Calculations on the (100) surface of PrCrO4 (space group I41/amd) (7.2 Å film) with DFT-PBEsol yield a specific surface energy of 0.47 J m-2. With HSEsol, we obtain for the (010) surface of CaMg5Cu2 (space group Immm) (8.2 Å film) (remark: doubtful: it includes the strain energy of another functional's geometry) a specific surface energy of 0.81 J m-2. Calculations on the (0001) surface of HgBi2 (space group P-3m1) (10.7 Å film) with r2SCAN+D4 yield a specific surface energy of 0.95 J m-2. With r2SCAN+SOC, we obtain for the (0001) surface of YPt2Pd3 (space group R-3m) (7.0 Å film) (remark: doubtful: it includes the strain energy of another functional's geometry) a specific surface energy of 1.53 J m-2. Calculations on the (100) surface plane of Ga3 La1 Ni1 (space group I-4m2) (4.2 Å slab) with DFT-PBEsol yield a specific surface energy of 1.19 J m-2. Calculations on the (100) surface plane of Br1 H1 K2 O1 (space group P21/m) (6.3 Å slab) with DFT-PBEsol yield a specific surface energy of 0.19 J m-2. With DFT-HSE06, we obtain for the (010) surface of Hf2TiMoN2 (space group Amm2) (11.2 Å film) (remark: doubtful: it includes the strain energy of another functional's geometry) a specific surface energy of 2.61 J m-2. Calculations on the (100) surface of CsYbI3 (space group Pnma) (8.6 Å film) with DFT-r2SCAN yield a specific surface energy of 0.20 J m-2. Calculations on the (11-20) surface plane of Cr1 Mo2 N4 Ru1 (space group P3m1) (7.0 Å slab) with DFT-PBEsol yield a specific surface energy of 2.29 J m-2. With GAM, we obtain for the (110) surface plane of Ge3 Te4 (space group C2/m) (11.4 Å slab) (remark: doubtful: it includes the strain energy of another functional's geometry) a specific surface energy of -0.11 J m-2. Calculations on the (11-20) surface plane of Ag3 Co3 Cu1 (space group R3m) (5.3 Å slab) with DFT-PBEsol yield a specific surface energy of 1.54 J m-2. With r2SCAN+D3(BJ), we obtain for the (11-20) surface plane of As1 Be1 H1 Sr1 (space group P3m1) (5.9 Å slab) a specific surface energy of 1.03 J m-2. Calculations on the (010) surface of Cr5Al (space group Cmmm) (12.1 Å film) with N12 (remark: doubtful: it includes the strain energy of another functional's geometry) yield a specific surface energy of 3.48 J m-2. Calculations on the (10-11) surface plane of Al2 O7 Rb2 Sb2 (space group P-3m1) (12.7 Å slab) with DFT-PBEsol yield a specific surface energy of 0.83 J m-2. With r2SCAN+rVV10+SOC, we obtain for the (100) surface of MgHg2S3 (space group Cmc21) (6.1 Å film) (remark: doubtful: it includes the strain energy of another functional's geometry) a specific surface energy of 0.36 J m-2. Calculations on the (11-20) surface plane of Cr1 Cs1 Te2 (space group R-3m) (4.1 Å slab) with SevenNet-0 (machine-learned potential) yield a specific surface energy of 0.16 J m-2.